Computed values

paraelectric hexagonal YGaO$_{3}$ by PBE0@PBE => theoretical band gap 4.84 eV
LuIn3 (space group Pm-3m), on the lattice of LaIn3 by r²SCAN (remark: doubtful) => density of states within about 0.2 eV of the Fermi level 0.398 states/eV per atom, mean Fermi velocity 8.175 10⁵ m/s
MoCoAl (space group P31m, trigonal) by MACE-MPA-0 (machine-learned potential) => volume 13.5 Å³ per atom
MoAlGe (space group P3$_{2}$12, trigonal), -1.2% (0001) biaxial strain by GGA-PBEsol => lattice constant a 4.746 Å, lattice constant c 6.699 Å, density 7.455 g/cm³, mean distance to the nearest neighbour 2.616 Å, shortest distance from Ge to its first shell of neighbours 2.612 Å, longest distance from Ge to its first shell of neighbours 2.755 Å